* decomposition of surface-bound RuH(PF3) to surface-bound Ru(PF3) and hydrogen adatom on Ru(0001): r2SCAN+rVV10//rev-vdW-DF2 (remark: this method puts whole depositions too far uphill; a bond is so stretched that an adsorbate may be little more than its pieces; a ligand is bound by another atom than usual) ΔrE for separately adsorbed species -0.18 eV
* decomposition of surface-bound MoO2Cl2 to surface-bound MoOCl2 and oxygen adatom on Mo(321): rev-vdW-DF2 (remark: this method puts whole depositions too far uphill) ΔrE for separately adsorbed species -0.39 eV